First-principles data

1. Ni₄GeSb (Cmcm, no. 63): r²SCAN reflectance at 450 nm 46 %, reflectance at 550 nm 53 %, reflectance at 633 nm 63 %, reflectance at 650 nm 64 %
2. Ca₄Y₃ScSe₈ (R3̄m, no. 166): r²SCAN reflectance at 450 nm 10 %, reflectance at 550 nm 6 %, reflectance at 633 nm 18 %, reflectance at 650 nm 24 %
3. Sc₂Pd₅Zn (Pbam, no. 55): r²SCAN reflectance at 450 nm 61 %, reflectance at 550 nm 60 %, reflectance at 633 nm 57 %, reflectance at 650 nm 56 %
4. Mg₂Rh₂Ge (P4/mbm, no. 127): r²SCAN reflectance at 450 nm 48 %, reflectance at 550 nm 50 %, reflectance at 633 nm 52 %, reflectance at 650 nm 53 %